DFT results

Task: estimate the r2SCAN with HSE06 band edges result for the point defect H_{O} in cubic Cu2O in #224 (μi = μi(pure element) for every species) (remark: not checked against measurements).
Answer: ΔHf (EF = E_VBM + Eg/2) 2.82 eV and equilibrium charge state for a mid-gap Fermi level 1 e

Task: estimate the HSE06 result for the point defect As_{O} in orthorhombic Si2ON2 in #36 (μi = μi(pure element) for every species) (remark: not checked against measurements).
Answer: ΔHf (EF = E_VBM + Eg/2) 7.20 eV, equilibrium charge state for a mid-gap Fermi level -1 e, formation energy at the VBM for charge state +3 4.59 eV, formation energy at the VBM for charge state +2 5.14 eV, formation energy at the VBM for charge state +1 5.92 eV and formation energy at the VBM for charge state 0 7.32 eV